Computed values

ZnMnTe2, slab cut parallel to the (10-10) plane, about 11 Å thick, with S for the outermost Te by PW91 -> DOS within ~0.2 eV of EF 0.482 states/eV per atom, spin polarization around the Fermi energy 23.32 %, highest spin moment of any atom 3.944 μB
HfCo2Si2 [I4/mmm] by DFT (PBE) -> DOS within ~0.2 eV of EF 0.495 states/eV per atom